Simulation summary

Calculations on In4Bi2S9 [P-3c1] with r2SCAN meta-GGA yield a mean on-site force constant Φ_ii of Bi of 102 N/m, a mean on-site force constant Φ_ii of In of 102 N/m and a mean on-site force constant Φ_ii of S of 97 N/m.
With r2SCAN meta-GGA, we obtain for M-europium orthotantalate a mean on-site force constant Φ_ii of Eu of 212 N/m, a mean on-site force constant Φ_ii of Ta of 589 N/m and a mean on-site force constant Φ_ii of O of 219 N/m.
Calculations on InMgY [P-62m] with r2SCAN meta-GGA yield a mean on-site force constant Φ_ii of Y of 78 N/m, a mean on-site force constant Φ_ii of Mg of 68 N/m and a mean on-site force constant Φ_ii of In of 91 N/m.
Calculations on CsMnCl3·2H2O [Pcca] with r2SCAN+U yield a mean on-site force constant Φ_ii of Cs of 24 N/m, a mean on-site force constant Φ_ii of Mn of 107 N/m, a mean on-site force constant Φ_ii of O of 560 N/m, a mean on-site force constant Φ_ii of H of 264 N/m and a mean on-site force constant Φ_ii of Cl of 50 N/m.
With r2SCAN meta-GGA, we obtain for GaPd [P2_13] a mean on-site force constant Φ_ii of Pd of 121 N/m and a mean on-site force constant Φ_ii of Ga of 108 N/m.
With r2SCAN+rVV10, we obtain for CdAg2SiTe3Se [Cm] a mean on-site force constant Φ_ii of Ag of 55 N/m, a mean on-site force constant Φ_ii of Cd of 67 N/m, a mean on-site force constant Φ_ii of Si of 183 N/m, a mean on-site force constant Φ_ii of Te of 118 N/m and a mean on-site force constant Φ_ii of Se of 124 N/m.
Calculations on LiScS2 [R-3m] with r2SCAN meta-GGA yield a mean on-site force constant Φ_ii of Li of 21 N/m, a mean on-site force constant Φ_ii of Sc of 141 N/m and a mean on-site force constant Φ_ii of S of 113 N/m.
Calculations on RbS3 [P-1] with r2SCAN+rVV10 yield a mean on-site force constant Φ_ii of Rb of 29 N/m and a mean on-site force constant Φ_ii of S of 159 N/m.
With r2SCAN+U, we obtain for Fe2CaBa3O9 [P6_3/mmc] a mean on-site force constant Φ_ii of Ba of 85 N/m, a mean on-site force constant Φ_ii of Ca of 183 N/m, a mean on-site force constant Φ_ii of Fe of 500 N/m and a mean on-site force constant Φ_ii of O of 170 N/m.
Calculations on AuSbSe [Cm] with r2SCAN+rVV10 yield a mean on-site force constant Φ_ii of Au of 126 N/m, a mean on-site force constant Φ_ii of Sb of 112 N/m and a mean on-site force constant Φ_ii of Se of 92 N/m.
Calculations on Nb4Ag2O11 [Cc] with r2SCAN meta-GGA yield a mean on-site force constant Φ_ii of Ag of 32 N/m, a mean on-site force constant Φ_ii of Nb of 439 N/m and a mean on-site force constant Φ_ii of O of 211 N/m.
Calculations on MgPt3(SO4)6 [R3] with r2SCAN meta-GGA yield a mean on-site force constant Φ_ii of Mg of 122 N/m, a mean on-site force constant Φ_ii of Pt of 499 N/m, a mean on-site force constant Φ_ii of S of 1166 N/m and a mean on-site force constant Φ_ii of O of 372 N/m.
With r2SCAN meta-GGA, we obtain for ZnAgF6 [R-3] a mean on-site force constant Φ_ii of Ag of 537 N/m, a mean on-site force constant Φ_ii of Zn of 183 N/m and a mean on-site force constant Φ_ii of F of 107 N/m.
With r2SCAN meta-GGA, we obtain for Pt4TiHf2Sb4 [I-42m] a mean on-site force constant Φ_ii of Hf of 215 N/m, a mean on-site force constant Φ_ii of Ti of 171 N/m, a mean on-site force constant Φ_ii of Pt of 184 N/m and a mean on-site force constant Φ_ii of Sb of 168 N/m.
With r2SCAN meta-GGA, we obtain for AgTaO3 (silver tantalate) [R-3] a mean on-site force constant Φ_ii of Ag of 44 N/m, a mean on-site force constant Φ_ii of Ta of 515 N/m and a mean on-site force constant Φ_ii of O of 220 N/m.
With r2SCAN+rVV10, we obtain for ordered Mg0.5Cd0.5Te0.75Se0.25 [C2] a mean on-site force constant Φ_ii of Mg of 85 N/m, a mean on-site force constant Φ_ii of Cd of 79 N/m, a mean on-site force constant Φ_ii of Te of 102 N/m and a mean on-site force constant Φ_ii of Se of 106 N/m.
With r2SCAN+rVV10, we obtain for BaCuSb [P63/mmc] a mean on-site force constant Φ_ii of Ba of 62 N/m, a mean on-site force constant Φ_ii of Cu of 59 N/m and a mean on-site force constant Φ_ii of Sb of 102 N/m.
With r2SCAN meta-GGA, we obtain for AlGa2Pd2 [P-3m1] a mean on-site force constant Φ_ii of Pd of 133 N/m, a mean on-site force constant Φ_ii of Ga of 98 N/m and a mean on-site force constant Φ_ii of Al of 110 N/m.
Calculations on AgGeTeO6 [C2/c] with r2SCAN meta-GGA yield a mean on-site force constant Φ_ii of Ag of 144 N/m, a mean on-site force constant Φ_ii of Ge of 404 N/m, a mean on-site force constant Φ_ii of Te of 707 N/m and a mean on-site force constant Φ_ii of O of 248 N/m.
With r2SCAN+rVV10, we obtain for SrGeSe2 [C2/c] a mean on-site force constant Φ_ii of Sr of 78 N/m, a mean on-site force constant Φ_ii of Ge of 74 N/m and a mean on-site force constant Φ_ii of Se of 80 N/m.
With r2SCAN+U, we obtain for Ba3CoNb2O9 [P-3m1] a mean on-site force constant Φ_ii of Ba of 109 N/m, a mean on-site force constant Φ_ii of Co of 144 N/m, a mean on-site force constant Φ_ii of Nb of 461 N/m and a mean on-site force constant Φ_ii of O of 171 N/m.
Calculations on Pt2Ta [Cmcm] with r2SCAN meta-GGA yield a mean on-site force constant Φ_ii of Ta of 187 N/m and a mean on-site force constant Φ_ii of Pt of 155 N/m.
With r2SCAN+U, we obtain for Na2Ni3P2O10H2 [C2/m] a mean on-site force constant Φ_ii of Na of 31 N/m, a mean on-site force constant Φ_ii of Ni of 230 N/m, a mean on-site force constant Φ_ii of H of 261 N/m, a mean on-site force constant Φ_ii of P of 966 N/m and a mean on-site force constant Φ_ii of O of 343 N/m.
Calculations on Nb4CrS8 [P6_3/mmc] with r2SCAN meta-GGA yield a mean on-site force constant Φ_ii of Cr of 163 N/m, a mean on-site force constant Φ_ii of Nb of 298 N/m and a mean on-site force constant Φ_ii of S of 183 N/m.
With r2SCAN meta-GGA, we obtain for ZnEu2BaO5 [Pnma] a mean on-site force constant Φ_ii of Ba of 80 N/m, a mean on-site force constant Φ_ii of Eu of 218 N/m, a mean on-site force constant Φ_ii of Zn of 164 N/m and a mean on-site force constant Φ_ii of O of 121 N/m.
Calculations on ordered Sr0.5Ca0.5ZnF4 [I-4] with r2SCAN meta-GGA yield a mean on-site force constant Φ_ii of Sr of 155 N/m, a mean on-site force constant Φ_ii of Ca of 132 N/m, a mean on-site force constant Φ_ii of Zn of 197 N/m and a mean on-site force constant Φ_ii of F of 103 N/m.
With r2SCAN meta-GGA, we obtain for PdCdF6 [R-3] a mean on-site force constant Φ_ii of Cd of 153 N/m, a mean on-site force constant Φ_ii of Pd of 779 N/m and a mean on-site force constant Φ_ii of F of 148 N/m.
Calculations on YCa2SbO6 [Pc] with r2SCAN meta-GGA yield a mean on-site force constant Φ_ii of Ca of 150 N/m, a mean on-site force constant Φ_ii of Y of 217 N/m, a mean on-site force constant Φ_ii of Sb of 601 N/m and a mean on-site force constant Φ_ii of O of 191 N/m.
With r2SCAN+U, we obtain for MnLa4Si3O13 [P6_3] a mean on-site force constant Φ_ii of La of 196 N/m, a mean on-site force constant Φ_ii of Mn of 103 N/m, a mean on-site force constant Φ_ii of Si of 741 N/m and a mean on-site force constant Φ_ii of O of 251 N/m.
Calculations on SrGeO3 (strontium germanate) [C2/c] with r2SCAN meta-GGA yield a mean on-site force constant Φ_ii of Sr of 123 N/m, a mean on-site force constant Φ_ii of Ge of 569 N/m and a mean on-site force constant Φ_ii of O of 236 N/m.
Calculations on MnSrSbF [P4/nmm] with r2SCAN meta-GGA yield a mean on-site force constant Φ_ii of Sr of 81 N/m, a mean on-site force constant Φ_ii of Mn of 91 N/m, a mean on-site force constant Φ_ii of Sb of 112 N/m and a mean on-site force constant Φ_ii of F of 62 N/m.
With r2SCAN+rVV10, we obtain for InYSe3 [R3m] a mean on-site force constant Φ_ii of Y of 133 N/m, a mean on-site force constant Φ_ii of In of 137 N/m and a mean on-site force constant Φ_ii of Se of 106 N/m.